DFT-r2SCAN gives PdCuAu2 (Fm-3m) a nearest-neighbour Cu–Au distance of 2.72 Å and a nearest-neighbour Pd–Au distance of 2.72 Å.
DFT-r2SCAN gives Lu3Ge4 (Cmcm) a smallest germanium–germanium separation d_min of 2.58 Å and a nearest-neighbour Lu–Ge distance of 2.81 Å.
r²SCAN+rVV10 predicts that C12H26N8O10Pt (P-1) has a nearest-neighbour O–H distance of 0.99 Å, a nearest-neighbour N–H distance of 1.02 Å, a nearest-neighbour C–H distance of 1.08 Å, a nearest-neighbour O–N distance of 1.24 Å, a nearest-neighbour C–O distance of 1.25 Å and a nearest-neighbour C–N distance of 1.33 Å.
DFT-r2SCAN gives Ti3CoAl2C (Fd-3m) a nearest-neighbour Ti–C distance of 2.16 Å and a nearest-neighbour Co–Al distance of 2.46 Å.
DFT-r2SCAN gives DyRh2Si2 (I4/mmm) a nearest-neighbour Rh–Si distance of 2.38 Å and a nearest-neighbour Dy–Si distance of 3.10 Å.
r²SCAN+rVV10 gives C20H16N4O4 (P-1) a nearest-neighbour H–N distance of 1.05 Å, a nearest-neighbour C–H distance of 1.08 Å, a nearest-neighbour C–O distance of 1.25 Å, a nearest-neighbour C–N distance of 1.34 Å and a smallest carbon–carbon separation d_min of 1.37 Å.
DFT-r2SCAN predicts that Eu2MgWO6 (I4/m) has a nearest-neighbour W–O distance of 1.93 Å, a nearest-neighbour Mg–O distance of 2.05 Å and a nearest-neighbour Eu–O distance of 2.54 Å.
r²SCAN+U gives CsRbNpO4 (I4mm) a nearest-neighbour Np–O distance of 1.90 Å, a nearest-neighbour Rb–O distance of 3.02 Å and a nearest-neighbour Cs–O distance of 3.04 Å.
DFT-r2SCAN gives DyMnGa (P-62m) a nearest-neighbour Mn–Ga distance of 2.69 Å and a nearest-neighbour Dy–Ga distance of 2.98 Å.
DFT-r2SCAN gives Ni2GaAl2 (P-3m1) a nearest-neighbour Ni–Ga distance of 2.42 Å and a nearest-neighbour Ni–Al distance of 2.44 Å.
r²SCAN+U gives Ba3CrSb2O9 (P-3m1) a nearest-neighbour Sb–O distance of 2.00 Å, a nearest-neighbour Cr–O distance of 2.06 Å and a nearest-neighbour Ba–O distance of 2.88 Å.
DFT-r2SCAN predicts that Ba5IrIn (C2/c) has a nearest-neighbour Ba–Ir distance of 2.97 Å and a nearest-neighbour Ba–In distance of 3.60 Å.
r²SCAN+rVV10 gives Zn2ICl3 (Pmm2) a nearest-neighbour Zn–Cl distance of 2.28 Å and a nearest-neighbour Zn–I distance of 2.58 Å.
DFT-r2SCAN gives ZrFe4As2 (P42/mnm) a nearest-neighbour Fe–As distance of 2.40 Å and a nearest-neighbour Zr–As distance of 2.86 Å.
DFT-r2SCAN predicts that La2FeGa2Ge4 (I4/mmm) has a nearest-neighbour Fe–Ge distance of 2.56 Å, a nearest-neighbour Fe–Ga distance of 2.57 Å and a nearest-neighbour La–Ge distance of 3.19 Å.
DFT-r2SCAN gives YNi4B (P6/mmm) a nearest-neighbour Ni–B distance of 2.02 Å, a smallest nickel–nickel separation d_min of 2.46 Å, a nearest-neighbour Y–B distance of 2.86 Å and a nearest-neighbour Y–Ni distance of 2.86 Å.
DFT-r2SCAN gives Sr2Fe2Ge2C (C2/m) a nearest-neighbour Fe–C distance of 1.79 Å, a nearest-neighbour Fe–Ge distance of 2.40 Å and a nearest-neighbour Sr–C distance of 2.82 Å.
r²SCAN+rVV10 predicts that Cs3La2US6 (C2/m) has a nearest-neighbour U–S distance of 2.85 Å, a nearest-neighbour La–S distance of 2.91 Å and a nearest-neighbour Cs–S distance of 3.50 Å.
r²SCAN+rVV10 predicts that KTaSBr4 (C2) has a nearest-neighbour Ta–S distance of 2.17 Å, a nearest-neighbour Ta–Br distance of 2.53 Å and a nearest-neighbour K–Br distance of 3.47 Å.
r²SCAN+rVV10 gives C12H15ClO3S (C2) a nearest-neighbour C–H distance of 1.08 Å, a smallest carbon–carbon separation d_min of 1.39 Å, a nearest-neighbour C–O distance of 1.41 Å, a nearest-neighbour O–S distance of 1.49 Å and a nearest-neighbour C–Cl distance of 1.80 Å.
DFT-r2SCAN gives CaCuSi2 (Cmcm) a nearest-neighbour Cu–Si distance of 2.34 Å and a nearest-neighbour Ca–Cu distance of 3.06 Å.
r²SCAN+rVV10 gives C10H6Cd2Cl4CuN4O4 (C2/c) a nearest-neighbour C–H distance of 1.08 Å, a nearest-neighbour C–O distance of 1.24 Å, a nearest-neighbour C–N distance of 1.33 Å, a nearest-neighbour Cu–O distance of 1.94 Å, a nearest-neighbour Cd–O distance of 2.35 Å and a nearest-neighbour Cd–Cl distance of 2.59 Å.
DFT-r2SCAN predicts that NaCuPaSe3 (Cmcm) has a nearest-neighbour Cu–Se distance of 2.43 Å, a nearest-neighbour Pa–Se distance of 2.86 Å and a nearest-neighbour Na–Se distance of 3.11 Å.
DFT-r2SCAN predicts that YTaIr2Sb2 (Pmn21) has a nearest-neighbour Ta–Ir distance of 2.50 Å, a nearest-neighbour Ir–Sb distance of 2.64 Å and a nearest-neighbour Y–Ir distance of 2.83 Å.